Calculated properties

Formula; Symmetry; Case; Functional; Result
(001) orthorhombic platinum silicide surface; Pnma, no. 62; film thickness 9.0 Å; DFT-PBE; "average nearest-neighbor distance 2.414 Å; geometric slab thickness excluding atomic radii 8.019 Å; smallest interatomic separation 2.382 Å"
Ga3PAs2; Imm2; (100) surface, 6.0 Å film; PBE+D3; ionization potential (IP) 5.16 eV
CuSn4; Ccce; -; MACE-MPA-0 (machine-learned potential); bulk modulus 49 GPa
LuScGeSiO7; P1; -; DFT-r2SCAN; me* 0.51 m_0